Simulation summary

Br2 I4 Sn3 [No. 164] / r2SCAN+rVV10 / in-plane electron effective mass m*_ab: 0.31 mₑ / electron mass parallel to the c-axis: 31 mₑ
O2 S1 Y2 [No. 71] / r²SCAN / conduction-band effective mass along a: 0.38 mₑ / electron effective mass along [010]: 0.80 mₑ / electron mass parallel to the c-axis: 1.5 mₑ